DFT results

- GaAs (F-43m), biaxial tension, ε_xx = ε_yy, σ_zz = 0, z ⊥ (111): r2SCAN elastic strain energy per atom under a biaxial strain of 24% 732.0 meV atom⁻¹
- AlAs (F-43m), in shear on (111) along [11-2], other stresses relaxed: r2SCAN elastic strain energy per atom at a shear strain of 42% 283.4 meV atom⁻¹, elastic strain energy per atom at a shear strain of 45.5% 318.2 meV atom⁻¹, elastic strain energy per atom at a shear strain of 49% 351.7 meV atom⁻¹